Q: What does HSE06 at r2SCAN's lattice give for C on Si's site next to Pt on Si's site in diamond cubic Si (Fd-3m) (charge -1, Cs but nearly C3v symmetry, local vibrational mode: the 2nd highest of 2)?
A: The harmonic frequency calculated in the 64-atom host supercell with one k-point is 685 cm⁻¹.